Computed values

compound, space group, system, theory, remark, result
hexagonal BaFe2Al9, "P6/mmm, No. 191", (30-31) slab, DFT (r2SCAN), -, surface energy 1.3 J/m2
Ruddlesden–Popper Sr3Sn2O7, "Cmc2_1, No. 36", -, DFT (r2SCAN), -, bulk modulus K 137 GPa
orthorhombic ScNiGe, "Pnma, No. 62", -, DFT (r2SCAN), -, theoretical E_gap 0.0 eV
orthorhombic SmSnBi, "Cmcm, No. 63", (111) slab, r2SCAN+rVV10, -, surface energy 1.0 J/m2
orthorhombic Pd5ZnAl2, "Pbam, No. 55", -, r2SCAN+rVV10, -, magnetic moment per atom 0.0 μB/atom
3R-tantalum disulphide, -, -, G0W0 from r2SCAN, -, quasiparticle band narrowing at the Fermi energy (G₀W₀ on top of r²SCAN) 2 %; width of the occupied bands in r²SCAN-based single-shot GW 6.71 eV; Z(EF) from r2SCAN-based G0W0 0.643
orthorhombic lithium metathiogermanate, "Cmc2_1, No. 36", -, Boltzmann equation in r2SCAN, -, "proportion of κL due to wave-like phonon tunnelling at room temperature (Boltzmann equation, r2SCAN) 2.77 %; lattice thermal conductivity anisotropy ratio κ_max/κ_min at room temperature (BTE, r2SCAN) 1.47; 300 K lattice thermal conductivity (LTC) in the lowest-κ direction from r2SCAN Boltzmann transport calculations 5.32 W/(m K); mean relative phonon linewidth at room temperature (BTE, r2SCAN) 1.46 %; isotropic average of the lattice thermal conductivity tensor at room temperature (Boltzmann transport, r2SCAN meta-GGA) 6.44 W/(m K)"
tetragonal Ag2HgGeTe4, "I-42m, No. 121", temperature: 300, Boltzmann equation in r2SCAN+rVV10, without scattering by electrons, "isotropic average of the lattice thermal conductivity tensor at room temperature (Boltzmann transport, r2SCAN meta-GGA) 0.53 W/(m K); 300 K lattice thermal conductivity (LTC) in the lowest-κ direction from r2SCAN Boltzmann transport calculations 0.51 W/(m K); lattice thermal conductivity anisotropy ratio κ_max/κ_min at room temperature (BTE, r2SCAN) 1.05"